Computed values

| formula | symmetry | case | method | binding energy of chains in HSE06+TS [meV/Å] |
|---|---|---|---|---|
| NbI2Br2 | No. 71 | scheme: MBD-FI, parts: chains | HSE06+TS (on r2SCAN+D3's structures) | 162 |